DFT results

compound, system, theory, remark, Arrhenius parameter Ea for the rate constant from the adsorbed state at 250 °C [eV], log10 of the prefactor of the reaction from the adsorbed state in s⁻¹ at 250 °C, log10[k(250 °C)/s⁻¹] for the adsorbed precursor state reacting, base-10 logarithm of the reverse rate coefficient in s⁻¹ at 250 °C, log10 of the reactive sticking coefficient at 250 °C
amorphous Ta2O5 surface with an OH density of 4.7 nm⁻², "reaction O-[C3H9Si]* + HfCl4 → O-HfCl3* + [C3H9Si]Cl at a full inhibitor layer of (dimethylamino)trimethylsilane (bound by SiMe3(NMe2) + H* → SiC3H9* + C2H7N; 3.9 per nm²), 1.27 nm² cell, gas at 10 Pa", transition-state theory on r2SCAN+rVV10, not checked against measurements; a higher saddle may lie on the way; one patch of a glass that a learned potential made; the slab has a lower form; with estimated vibrations, 2.43, 12.1, -11.3, -0.7, -24.9